| Formula | Space group | Theory | Result |
|---|---|---|---|
| SrMnPF | P4/nmm | r2SCAN meta-GGA | formation energy per atom -2.3 eV/atom |
| Hf$_{2}$CoOs | Fm$\bar{3}$m | r2SCAN meta-GGA | magnetization M 0.3 Bohr magnetons per atom |